Task: estimate the transition-state theory on RPBE//r2SCAN+rVV10 result for the etch step (*Si)2(*SiH)SiCl + H2O(g) → (*Si)2SiCl(OH) + *SiH2 (H2O breaking the Si-Si dimer bond) on (2×1)-reconstructed Si(100) surface with each dimer atom capped by a single H (1.18 nm² cell) (remark: r2SCAN+rVV10 missed its lab check on barriers).
Answer: common logarithm of the rate in s⁻¹ per empty site for crossing the barrier from the gas at 1 Torr and 25 °C -26.0, common logarithm of the rate in s⁻¹ per empty site for crossing the barrier from the gas at 1 Torr and 250 °C -13.9 and common logarithm of the rate in s⁻¹ per empty site for crossing the barrier from the gas at 1 Torr and 600 °C -7.3

Q: What does transition-state theory on HSE06-D3(BJ)//r2SCAN+rVV10 give for the reaction O-AlEt2* + H2O → O-AlEt(OH)* + C2H6 (co-reactant's ligand exchange; following O-H* + AlEt3 → O-AlEt2* + C2H6; the grafted Al is bonded to one O and one OH of the surface) on α-cristobalite SiO2(101) with single silanols (one OH per surface Si) at 4.9 per nm² (1.63 nm² cell) (remark: r2SCAN+rVV10 missed its lab check on barriers)?
A: The lg(r/s⁻¹) per free surface site, gas → TS, 1 Torr, 200 °C is 4.3, the lg(r/s⁻¹) per free surface site, gas → TS, 1 Torr, 300 °C is 3.7, the lg(r/s⁻¹) per free surface site, gas → TS, 1 Torr, 400 °C is 3.4, the log k (base 10, s⁻¹) referenced to the adsorbed state, T = 100 °C is 3.2, the log k (base 10, s⁻¹) referenced to the adsorbed state, T = 200 °C is 5.1 and the log k (base 10, s⁻¹) referenced to the adsorbed state, T = 300 °C is 6.3.